Calculated properties

* Bi2Cu5B4O14 (P-1): r2SCAN shifted to the HSE06 gap direct absorption onset at α = 1 μm⁻¹ 3.69 eV, calculated optical absorption onset relative to E$_{g}$ 0.04 eV, direct absorption onset at α = 10 μm⁻¹ 3.83 eV, α$_{direct}$ at λ = 589 nm 0.00 per μm, maximum theoretical PV efficiency for a 0.5-micrometer-thick absorber (direct absorption only) 0.6 %
* MgAlCrO$_{4}$ spinel (Imma): r2SCAN+U shifted to the HSE06 gap direct absorption onset at α = 1 μm⁻¹ 5.60 eV, calculated optical absorption onset relative to E$_{g}$ 0.41 eV, direct absorption onset at α = 10 μm⁻¹ 5.79 eV, α$_{direct}$ at λ = 589 nm 0.00 per μm, maximum theoretical PV efficiency for a 0.5-micrometer-thick absorber (direct absorption only) 0.0 %
* silica (P2$_{1}$/c): r2SCAN shifted to the HSE06 gap direct absorption onset at α = 1 μm⁻¹ 9.01 eV, calculated optical absorption onset relative to E$_{g}$ 1.46 eV, direct absorption onset at α = 10 μm⁻¹ 9.46 eV, α$_{direct}$ at λ = 589 nm 0.00 per μm, maximum theoretical PV efficiency for a 0.5-micrometer-thick absorber (direct absorption only) 0.0 %
* thallium bismuth cobalt chloride (TlBiCoCl$_{6}$) (P312): r2SCAN+U+rVV10 shifted to the HSE06 gap direct absorption onset at α = 1 μm⁻¹ 3.88 eV, calculated optical absorption onset relative to E$_{g}$ 0.22 eV, direct absorption onset at α = 10 μm⁻¹ 4.96 eV, α$_{direct}$ at λ = 589 nm 0.00 per μm, maximum theoretical PV efficiency for a 0.5-micrometer-thick absorber (direct absorption only) 0.1 %
* Cs2RbNpO5 (Immm): r2SCAN shifted to the HSE06 gap direct absorption onset at α = 1 μm⁻¹ 4.05 eV, calculated optical absorption onset relative to E$_{g}$ 1.02 eV, direct absorption onset at α = 10 μm⁻¹ 4.08 eV, α$_{direct}$ at λ = 589 nm 0.00 per μm, maximum theoretical PV efficiency for a 0.5-micrometer-thick absorber (direct absorption only) 0.6 %
* CuGaI2Br2 (C2): r2SCAN+rVV10 shifted to the HSE06 gap direct absorption onset at α = 1 μm⁻¹ 3.22 eV, calculated optical absorption onset relative to E$_{g}$ 0.11 eV, direct absorption onset at α = 10 μm⁻¹ 3.51 eV, α$_{direct}$ at λ = 589 nm 0.00 per μm, maximum theoretical PV efficiency for a 0.5-micrometer-thick absorber (direct absorption only) 2.7 %
* Ba3Er2Cu2PtO10 (C2/m): r2SCAN shifted to the HSE06 gap (remark: 4f levels left out) direct absorption onset at α = 1 μm⁻¹ 3.51 eV, calculated optical absorption onset relative to E$_{g}$ 0.05 eV, direct absorption onset at α = 10 μm⁻¹ 3.53 eV, α$_{direct}$ at λ = 589 nm 0.00 per μm, maximum theoretical PV efficiency for a 0.5-micrometer-thick absorber (direct absorption only) 1.1 %
* potassium magnesium nickel fluoride (K$_{3}$Mg$_{2}$NiF$_{9}$) (P$\bar{3}$m1): r2SCAN+U shifted to the HSE06 gap direct absorption onset at α = 1 μm⁻¹ 7.01 eV, calculated optical absorption onset relative to E$_{g}$ 0.40 eV, direct absorption onset at α = 10 μm⁻¹ 8.18 eV, α$_{direct}$ at λ = 589 nm 0.00 per μm, maximum theoretical PV efficiency for a 0.5-micrometer-thick absorber (direct absorption only) 0.0 %
* Na2B12H12 (P21/c): r2SCAN shifted to the HSE06 gap direct absorption onset at α = 1 μm⁻¹ 7.42 eV, calculated optical absorption onset relative to E$_{g}$ 0.66 eV, direct absorption onset at α = 10 μm⁻¹ 7.68 eV, α$_{direct}$ at λ = 589 nm 0.00 per μm, maximum theoretical PV efficiency for a 0.5-micrometer-thick absorber (direct absorption only) 0.0 %
* C$_{5}$H$_{6}$N$_{2}$S (C2/c): r2SCAN+rVV10 shifted to the HSE06 gap direct absorption onset at α = 1 μm⁻¹ 3.55 eV, calculated optical absorption onset relative to E$_{g}$ 0.01 eV, direct absorption onset at α = 10 μm⁻¹ 3.59 eV, α$_{direct}$ at λ = 589 nm 0.00 per μm, maximum theoretical PV efficiency for a 0.5-micrometer-thick absorber (direct absorption only) 1.1 %
* Ge$_{2}$P$_{2}$S$_{6}$ (P2$_{1}$/c): r2SCAN shifted to the HSE06 gap direct absorption onset at α = 1 μm⁻¹ 3.07 eV, calculated optical absorption onset relative to E$_{g}$ 0.27 eV, direct absorption onset at α = 10 μm⁻¹ 3.26 eV, α$_{direct}$ at λ = 589 nm 0.00 per μm, maximum theoretical PV efficiency for a 0.5-micrometer-thick absorber (direct absorption only) 3.8 %
* C$_{6}$H$_{6}$BrClKNO$_{3}$S (P2$_{1}$/c): r2SCAN+rVV10 shifted to the HSE06 gap direct absorption onset at α = 1 μm⁻¹ 4.32 eV, calculated optical absorption onset relative to E$_{g}$ 0.13 eV, direct absorption onset at α = 10 μm⁻¹ 4.90 eV, α$_{direct}$ at λ = 589 nm 0.00 per μm, maximum theoretical PV efficiency for a 0.5-micrometer-thick absorber (direct absorption only) 0.0 %
* strontium europium bismuth oxide (Sr$_{2}$EuBiO$_{6}$) (R$\bar{3}$): r2SCAN shifted to the HSE06 gap direct absorption onset at α = 1 μm⁻¹ 3.49 eV, calculated optical absorption onset relative to E$_{g}$ 0.15 eV, direct absorption onset at α = 10 μm⁻¹ 3.86 eV, α$_{direct}$ at λ = 589 nm 0.00 per μm, maximum theoretical PV efficiency for a 0.5-micrometer-thick absorber (direct absorption only) 1.2 %
* SrCa3(CO3)4 (R32): r2SCAN shifted to the HSE06 gap direct absorption onset at α = 1 μm⁻¹ 7.24 eV, calculated optical absorption onset relative to E$_{g}$ 0.39 eV, direct absorption onset at α = 10 μm⁻¹ 7.47 eV, α$_{direct}$ at λ = 589 nm 0.00 per μm, maximum theoretical PV efficiency for a 0.5-micrometer-thick absorber (direct absorption only) 0.0 %
* C$_{20}$H$_{28}$MgNa$_{2}$O$_{26}$ (C2/m): r2SCAN+rVV10 shifted to the HSE06 gap direct absorption onset at α = 1 μm⁻¹ 3.90 eV, calculated optical absorption onset relative to E$_{g}$ 0.33 eV, direct absorption onset at α = 10 μm⁻¹ 4.04 eV, α$_{direct}$ at λ = 589 nm 0.00 per μm, maximum theoretical PV efficiency for a 0.5-micrometer-thick absorber (direct absorption only) 0.1 %
* BiBO3 (R3m): r2SCAN shifted to the HSE06 gap + SOC direct absorption onset at α = 1 μm⁻¹ 4.55 eV, calculated optical absorption onset relative to E$_{g}$ 0.44 eV, direct absorption onset at α = 10 μm⁻¹ 4.65 eV, α$_{direct}$ at λ = 589 nm 0.00 per μm, maximum theoretical PV efficiency for a 0.5-micrometer-thick absorber (direct absorption only) 0.0 %
* Bi$_{3}$SCl$_{7}$ (P3m1): r2SCAN+rVV10 shifted to the HSE06 gap direct absorption onset at α = 1 μm⁻¹ 3.67 eV, calculated optical absorption onset relative to E$_{g}$ 0.33 eV, direct absorption onset at α = 10 μm⁻¹ 4.15 eV, α$_{direct}$ at λ = 589 nm 0.00 per μm, maximum theoretical PV efficiency for a 0.5-micrometer-thick absorber (direct absorption only) 0.6 %
* YSnF7 (P21/c): r2SCAN shifted to the HSE06 gap direct absorption onset at α = 1 μm⁻¹ 7.85 eV, calculated optical absorption onset relative to E$_{g}$ 0.18 eV, direct absorption onset at α = 10 μm⁻¹ 8.52 eV, α$_{direct}$ at λ = 589 nm 0.00 per μm, maximum theoretical PV efficiency for a 0.5-micrometer-thick absorber (direct absorption only) 0.0 %
* C$_{15}$H$_{16}$N$_{2}$O (Cc): r2SCAN+rVV10 shifted to the HSE06 gap direct absorption onset at α = 1 μm⁻¹ 4.03 eV, calculated optical absorption onset relative to E$_{g}$ 0.01 eV, direct absorption onset at α = 10 μm⁻¹ 4.36 eV, α$_{direct}$ at λ = 589 nm 0.00 per μm, maximum theoretical PV efficiency for a 0.5-micrometer-thick absorber (direct absorption only) 0.0 %
* perite (PbBiO$_{2}$Cl): r2SCAN shifted to the HSE06 gap direct absorption onset at α = 1 μm⁻¹ 3.21 eV, calculated optical absorption onset relative to E$_{g}$ 0.13 eV, direct absorption onset at α = 10 μm⁻¹ 4.58 eV, α$_{direct}$ at λ = 589 nm 0.00 per μm, maximum theoretical PV efficiency for a 0.5-micrometer-thick absorber (direct absorption only) 2.5 %
* VF3·2H2O (P21/c): r2SCAN+U+rVV10 shifted to the HSE06 gap direct absorption onset at α = 1 μm⁻¹ 5.23 eV, calculated optical absorption onset relative to E$_{g}$ 1.65 eV, direct absorption onset at α = 10 μm⁻¹ 6.44 eV, α$_{direct}$ at λ = 589 nm 0.00 per μm, maximum theoretical PV efficiency for a 0.5-micrometer-thick absorber (direct absorption only) 0.1 %
* barium europium zinc oxide (Ba$_{5}$Eu$_{8}$Zn$_{4}$O$_{21}$) (I4/m): r2SCAN shifted to the HSE06 gap direct absorption onset at α = 1 μm⁻¹ 3.08 eV, calculated optical absorption onset relative to E$_{g}$ 0.02 eV, direct absorption onset at α = 10 μm⁻¹ 3.19 eV, α$_{direct}$ at λ = 589 nm 0.00 per μm, maximum theoretical PV efficiency for a 0.5-micrometer-thick absorber (direct absorption only) 3.7 %
* barite-type cesium perchlorate: r2SCAN shifted to the HSE06 gap direct absorption onset at α = 1 μm⁻¹ 8.68 eV, calculated optical absorption onset relative to E$_{g}$ 0.94 eV, direct absorption onset at α = 10 μm⁻¹ 8.85 eV, α$_{direct}$ at λ = 589 nm 0.00 per μm, maximum theoretical PV efficiency for a 0.5-micrometer-thick absorber (direct absorption only) 0.0 %
* lithium strontium yttrium sulfide (LiSrYS$_{3}$) (C2/m): r2SCAN shifted to the HSE06 gap direct absorption onset at α = 1 μm⁻¹ 3.20 eV, calculated optical absorption onset relative to E$_{g}$ 0.60 eV, direct absorption onset at α = 10 μm⁻¹ 3.88 eV, α$_{direct}$ at λ = 589 nm 0.00 per μm, maximum theoretical PV efficiency for a 0.5-micrometer-thick absorber (direct absorption only) 2.7 %
* calcium zinc fluoride (CaZnF$_{4}$) (P2$_{1}$/c): r2SCAN shifted to the HSE06 gap direct absorption onset at α = 1 μm⁻¹ 8.32 eV, calculated optical absorption onset relative to E$_{g}$ 0.95 eV, direct absorption onset at α = 10 μm⁻¹ 8.88 eV, α$_{direct}$ at λ = 589 nm 0.00 per μm, maximum theoretical PV efficiency for a 0.5-micrometer-thick absorber (direct absorption only) 0.0 %
* C$_{8}$H$_{12}$FN$_{7}$O$_{3}$ (P$\bar{1}$): r2SCAN+rVV10 shifted to the HSE06 gap direct absorption onset at α = 1 μm⁻¹ 4.14 eV, calculated optical absorption onset relative to E$_{g}$ 0.05 eV, direct absorption onset at α = 10 μm⁻¹ 4.67 eV, α$_{direct}$ at λ = 589 nm 0.00 per μm, maximum theoretical PV efficiency for a 0.5-micrometer-thick absorber (direct absorption only) 0.0 %
* HgI2 (Cmc21): r2SCAN+rVV10 shifted to the HSE06 gap direct absorption onset at α = 1 μm⁻¹ 3.03 eV, calculated optical absorption onset relative to E$_{g}$ 0.32 eV, direct absorption onset at α = 10 μm⁻¹ 3.38 eV, α$_{direct}$ at λ = 589 nm 0.00 per μm, maximum theoretical PV efficiency for a 0.5-micrometer-thick absorber (direct absorption only) 3.9 %
* rubidium nickel rhodium fluoride (RbNiRhF$_{6}$) (P312): r2SCAN+U shifted to the HSE06 gap direct absorption onset at α = 1 μm⁻¹ 4.69 eV, calculated optical absorption onset relative to E$_{g}$ 0.04 eV, direct absorption onset at α = 10 μm⁻¹ 6.39 eV, α$_{direct}$ at λ = 589 nm 0.00 per μm, maximum theoretical PV efficiency for a 0.5-micrometer-thick absorber (direct absorption only) 0.0 %
* barium platinum uranium oxide (BaPtUO$_{6}$) (P$\bar{3}$1c): r2SCAN shifted to the HSE06 gap direct absorption onset at α = 1 μm⁻¹ 3.41 eV, calculated optical absorption onset relative to E$_{g}$ 0.39 eV, direct absorption onset at α = 10 μm⁻¹ 4.00 eV, α$_{direct}$ at λ = 589 nm 0.00 per μm, maximum theoretical PV efficiency for a 0.5-micrometer-thick absorber (direct absorption only) 1.8 %
* potassium tetrachlorocobaltate (P2$_{1}$/c): r2SCAN+U+rVV10 shifted to the HSE06 gap direct absorption onset at α = 1 μm⁻¹ 4.77 eV, calculated optical absorption onset relative to E$_{g}$ 0.02 eV, direct absorption onset at α = 10 μm⁻¹ 4.96 eV, α$_{direct}$ at λ = 589 nm 0.00 per μm, maximum theoretical PV efficiency for a 0.5-micrometer-thick absorber (direct absorption only) 0.0 %
* C$_{4}$H$_{5}$N$_{3}$I$_{2}$ (P$\bar{1}$): r2SCAN+rVV10 shifted to the HSE06 gap direct absorption onset at α = 1 μm⁻¹ 4.78 eV, calculated optical absorption onset relative to E$_{g}$ 0.20 eV, direct absorption onset at α = 10 μm⁻¹ 4.96 eV, α$_{direct}$ at λ = 589 nm 0.00 per μm, maximum theoretical PV efficiency for a 0.5-micrometer-thick absorber (direct absorption only) 0.0 %
* cobalt gallium aluminum oxide (CoGaAlO$_{4}$) (P4$_{1}$22): r2SCAN+U shifted to the HSE06 gap direct absorption onset at α = 1 μm⁻¹ 4.40 eV, calculated optical absorption onset relative to E$_{g}$ 0.36 eV, direct absorption onset at α = 10 μm⁻¹ 5.79 eV, α$_{direct}$ at λ = 589 nm 0.00 per μm, maximum theoretical PV efficiency for a 0.5-micrometer-thick absorber (direct absorption only) 0.0 %